Crystal, Space group, Case, Method, Remark, Result
cubic rhenium trioxide, -, at 3 GPa, HSE06, -, density of electronic states g(E) within roughly 0.2 eV on either side of the Fermi level 0.178 states/eV per atom; ⟨vF⟩ 10.63 10⁵ m/s
Mg5Se3Te2, Imm2, -, TASK, -, orientationally averaged effective hole mass (harmonic average) 0.689 m0
Ti4IrPd, P4/mmm, -, PET-OMat-S (machine-learned potential), -, ΔHf -0.6 eV atom⁻¹
Ag₂ScInS₄, I4̄, -, PBEsol0+SOC, -, theoretical minimum direct energy gap 3.254 eV
ordered Mg₀.₂₅Zn₀.₇₅O, I4/mmm, -, MACE-MPA-0 (machine-learned potential), -, ΔHf -1.8 eV atom⁻¹
CaMgS₂, Cmcm, -, HSE06, -, unit-cell parameter a 4.074 Å; b-axis lattice constant 15.86 Å; lattice parameter c 5.521 Å; theoretical density 2.393 g/cm³; average nearest-neighbour interatomic distance 2.525 Å; average nearest-neighbor distance around S (CN = 5) 2.699 Å
PtS2Cl2, C2/m, -, vdW-DF-cx, -, bulk modulus B0 38 GPa
WS, P-6m2, -, r2SCAN-L, -, theoretical band gap 0.0 eV
L12 PtNi₃, Pm3̄m, +0.5% biaxial strain in the (001) plane, PBEsol, -, theoretical band gap 0.0 eV
ordered Mg₀.₇₅Zn₀.₂₅Se₀.₂₅Te₀.₇₅, Cm, -1.5% biaxial strain in the (100) plane, PET-OMAD-S (machine-learned potential), without LO-TO splitting, highest phonon wavenumber at q = 0 (without LO–TO splitting) 292 1/cm
Ga₂SiS, I4̄2d, -1% uniaxial strain along [100], r2SCAN+D4, -, εs 14
MgAg2Cu, I4/mmm, -1.2% biaxial strain in the (110) plane, HSE12s, -, density of electronic states g(E) within roughly 0.2 eV on either side of the Fermi level 0.245 states/eV per atom; ⟨vF⟩ 14.90 10⁵ m/s; E(ε) − E(0) 2.128 meV atom⁻¹; mean in-plane stress (negative in compression) -1.676 GPa